Calculated properties

- HfTiN<sub>2</sub> (space group P2/m): PET-OMat-S (machine-learned potential) cell volume per atom 10.7 Å3/atom
- HfTi<sub>3</sub>N<sub>4</sub> (space group Pm-3m): PBEsol average DOS within approximately ±0.4 eV of the Fermi level 0.409 states/eV per atom
- (010) CdZnO<sub>2</sub> surface (space group Pmc2<sub>1</sub>), 18.2 Å film: PBE conduction band minimum below the vacuum level 5.15 eV
- Au2CuSn3 (space group P-3m1), (10-10) surface, 3.7 Å film: r²SCAN (remark: doubtful) average DOS within approximately ±0.2 eV of the Fermi level 0.560 states/eV per atom
- CdSnO<sub>3</sub> (space group C2/m): PBE+D3 calculated bandgap energy 0.74 eV [measured: CdSnO3 (perovskite): band gap = 3.0 eV]
- HfZrS<sub>3</sub>Te (space group P3m1), neutral vacancy on the S sublattice (V<sub>S</sub>) (site 2 of 3), 24-atom cell, from the pure elements: r²SCAN+rVV10 (remark: doubtful: it includes the strain energy of another functional's geometry) defect formation enthalpy ΔH<sub>f</sub> 4.13 eV
- (010) TiNbMo<sub>2</sub> surface (space group Imm2), 6.6 Å film: LDA (remark: doubtful: it includes the strain energy of another functional's geometry) specific surface energy 2.87 J/m2
- Cd<sub>2</sub>ZnS<sub>2</sub>Se (space group P3m1), Ga on the Zn site (Ga<sub>Zn</sub>), 1 in 4: PBEsol calculated largest gap near E<sub>F</sub> 0.270 eV, calculated electronic gap between occupied and empty levels 0.000 eV
- Ti3CN2 (space group P21/m): MACE-MPA-0 (machine-learned potential) softest optical mode frequency at q = 0 (negative if unstable) 163.6 1/cm
- (001) cristobalite-type GeO<sub>2</sub> surface (space group P4<sub>1</sub>2<sub>1</sub>2), 9.1 Å film: LDA specific surface energy 1.79 J/m2
- (001) scheelite-type HfSiO<sub>4</sub> surface (space group I4<sub>1</sub>/a), 5.3 Å film: RPBE (remark: doubtful: it includes the strain energy of another functional's geometry) specific surface energy 0.77 J/m2
- BiSbSeTe<sub>2</sub> (space group Cm): r²SCAN+D3(BJ) a-axis lattice constant 7.362 Å, b lattice parameter 4.250 Å, c-axis lattice parameter 20.46 Å
- FeTeS (space group Pmn2<sub>1</sub>): MS2 calculated bandgap energy 0.68 eV
- Si<sub>2</sub>CGe (space group P3m1), neutral Si-on-Ge antisite defect (Si<sub>Ge</sub>) (site 1 of 3), 36-atom cell: revPBE average DOS within approximately ±0.4 eV of the Fermi level 0.184 states/eV per atom
- Mg<sub>6</sub>CdZnO<sub>8</sub> (space group P2/m), F on the O site (F<sub>O</sub>) (site 3 of 4), 6.25% F: LDA calculated largest gap near E<sub>F</sub> 2.235 eV, calculated electronic gap between occupied and empty levels 0.000 eV
- molybdomenite (PbSeO<sub>3</sub>): PBE0@PBE calculated bandgap energy 4.67 eV [measured: band gap = 3.17 eV]
- ZnGeN<sub>2</sub> (space group P3m1), neutral vacancy on the Zn sublattice (V<sub>Zn</sub>), 36-atom cell, from the pure elements: PBEsol defect formation enthalpy ΔH<sub>f</sub> 3.91 eV
- Si<sub>6</sub>CGe<sub>5</sub> (space group Cm), Ga on the Si site (Ga<sub>Si</sub>) (site 3 of 6), 1 in 18: PBEsol (remark: doubtful: it includes the strain energy of another functional's geometry) ΔE<sub>sub</sub> 0.09 eV
- (110) Ba<sub>2</sub>AgSb surface (space group Fm-3m), 8.7 Å film: PBEsol ionization energy 2.92 eV
- RuCoAl<sub>2</sub> (space group Fm-3m): WC (remark: doubtful) average DOS within approximately ±0.4 eV of the Fermi level 0.512 states/eV per atom
- NiTi<sub>2</sub> (space group Fm-3m), neutral vacancy on the Ti sublattice (V<sub>Ti</sub>), 24-atom cell: PBEsol average displacement of first-nearest-neighbor atoms away from the defect site 0.109 Å, largest displacement magnitude among host-lattice atoms 0.190 Å
- (001) Co<sub>3</sub>Ni<sub>2</sub>Si<sub>10</sub> surface (space group C2/m), 8.0 Å film: r²SCAN average DOS within approximately ±0.2 eV of the Fermi level 0.472 states/eV per atom
- HfZrTi<sub>4</sub>V<sub>2</sub>Si<sub>8</sub> (space group Cmmm): PBE (remark: doubtful: the cell and its end members may not have kept one structure) ΔE<sub>mix</sub> vs. Pmmm ZrTi<sub>2</sub>VSi<sub>4</sub> and Pmmm HfTi<sub>2</sub>VSi<sub>4</sub> 0.162 meV/atom
- Cs<sub>5</sub>RbAu<sub>2</sub>Ge<sub>8</sub> (space group Pm): PBEsol crystal density 5.182 g/cm^3, mean nearest-neighbour distance 2.929 Å, a-axis lattice constant 6.105 Å, b lattice parameter 7.086 Å, c-axis lattice parameter 12.78 Å, conventional unit cell angle β 90.55 degrees